DFT results

Sr2UCu2S5 (C2/m), +3% uniaxial strain along [001] by r²SCAN → magnetic moment 0.2 μB per atom
Fe2Ru9Cu (P4/mmm), +1.5% biaxial strain in the (001) plane, other dimensions held by PBEsol → magnetic moment 0.1 μB per atom
Ba2SrRuO6 (R-3) by PBEsol+SOC → magnetic moment 0.2 μB per atom
SmAg2Ge2 (I4/mmm) by PBEsol → magnetic moment 1.1 μB per atom
MnFeSe2 (P-4m2), +3% uniaxial strain along [001], other dimensions held by rev-vdW-DF2 → magnetic moment 0.8 μB per atom
Ta4CoW5 (P4/mmm), on the lattice of Ta4NbW5 by r2SCAN+rVV10 → magnetic moment 0.2 μB per atom
FeP (I4/mmm) by r2SCAN+SOC → magnetic moment 0.0 μB per atom
barium chromate(V) (R-3m), +2.25% biaxial strain in the (10-10) plane, other dimensions held by LDA → magnetic moment 0.2 μB per atom